Calculated properties

We ran PBEsol on Si randomly substituted for Ta in Ta (Im-3m) (6.0 defects per 100 lattice sites) and found that its shortest Si–Si distance is 3.08 Å, its smallest separation between any silicon atom and its nearest tantalum neighbour is 2.65 Å and its shortest Ta–Ta distance is 2.71 Å.
We ran CCSD(T)//ωB97X-D3(BJ) on the gas-phase ion-pair formation e⁻ + ZnMe(SiH3) → Zn(SiH3)⁺ + CH3⁻ + e⁻ (remark: not checked against measurements) and found that its thermochemical reaction threshold ΔE(0 K) is 9.89 eV.